At the r²SCAN level, the (023) surface of orthorhombic BaCe2O4 (Cmcm, #63) shows a surface energy of 0.84 J/m2. At the HSE06+D3 level, trigonal S3SnSr2 (P-3m1, #164) shows a net magnetic moment of 0.00 μB/atom. According to r²SCAN, Ta2Nb2SnC2 (P63/mmc) (no spin) has a density of 11.02 g/cm³, a cohesive energy of 7.27 eV/atom and a states at Fermi level of 0.545 per eV per atom. At the r2SCANh level, tetragonal BCu2InSe4 (I-4, #82) shows a formation energy of -0.40 eV/atom.